DFT results

AgZnNbO4 (space group No. 82)
functional: DFT (PBEsol)
ΔEf: -1.68 eV/atom

Pd8Zn2Bi (space group C2/m)
functional: PET-OMat-S (machine-learned potential)
ΔEf: -0.33 eV/atom

Ge2SnTiO6 (space group No. 225)
functional: r2SCAN meta-GGA
ΔEf: -1.62 eV/atom

PdSiSe (space group No. 29)
functional: DFT (PBEsol)
ΔEf: -0.50 eV/atom

Ga7AlP4Bi4 (space group No. 160)
functional: r2SCAN meta-GGA
ΔEf: -0.13 eV/atom

TiMoPtSi3 (space group Amm2)
functional: PET-OMat-S (machine-learned potential)
ΔEf: -0.42 eV/atom

SrCd3Al2 (space group No. 191)
functional: MS-PBEl
ΔEf: -0.14 eV/atom

Cs2CeBr6 (space group No. 164)
functional: HSE06 hybrid DFT
ΔEf: -2.00 eV/atom

NaYZn2Ga2 (space group No. 164)
functional: optB88-vdW
remark: doubtful: it includes the strain energy of another functional's geometry
ΔEf: -0.35 eV/atom

CsLiHg4Bi2 (space group No. 156)
functional: MACE-MPA-0 (machine-learned potential)
ΔEf: -0.18 eV/atom

LuNiGa5 (space group No. 123)
functional: SevenNet-0 (machine-learned potential)
ΔEf: -0.46 eV/atom

PSeO (space group I4/mmm)
functional: r2SCAN meta-GGA
ΔEf: -0.03 eV/atom

VMnIrRh (space group No. 47)
functional: PET-OMat-S (machine-learned potential)
ΔEf: -0.38 eV/atom

C6H8I4Hg2N2 (space group No. 2)
functional: PET-MAD-S 1.6+D3(BJ) (machine-learned potential)
ΔEf: -0.22 eV/atom

Pd3Pt2Ni3 (space group R3m), spins ferromagnetic
functional: r2SCAN meta-GGA
ΔEf: -0.05 eV/atom

NbWB2 (space group No. 38)
functional: MACE-MPA-0 (machine-learned potential)
ΔEf: -0.61 eV/atom

La2Au3Al4Ge (space group No. 115)
functional: HSE06 hybrid DFT
remark: doubtful: it includes the strain energy of another functional's geometry
ΔEf: -0.79 eV/atom

Mg2Zn4Se5Te (space group No. 8)
functional: DFT (PBEsol)
ΔEf: -0.77 eV/atom

V4CrS4 (space group I4/m)
functional: r2SCAN meta-GGA
ΔEf: -0.92 eV/atom

Ti4Ni2Si3Ge (space group No. 38)
functional: MACE-MPA-0 (machine-learned potential)
ΔEf: -0.70 eV/atom

CdSeO4 (space group No. 63)
functional: HSE06 hybrid DFT
ΔEf: -0.90 eV/atom
measured: CdSeO4 (phase not stated): formation enthalpy = -633 kJ/mol (single crystal, 298 K)

CaAlBr6 (space group No. 225)
functional: r²SCAN-L
ΔEf: -1.33 eV/atom

Nb4Te7Se (space group Cm)
functional: r²SCAN+rVV10
ΔEf: -0.58 eV/atom

Y2Ag2Cd3 (space group C2/m)
functional: r2SCAN meta-GGA
ΔEf: -0.32 eV/atom